{"formula": "MgNiRhAl5", "sg": "P31m", "xc": "r2SCAN meta-GGA", "V/N [A^3/atom]": 15.0}
{"formula": "Sr8Zr3TiGe4O24", "sg": "Pm-3m", "xc": "PBE0", "theoretical band gap [eV]": 5.62}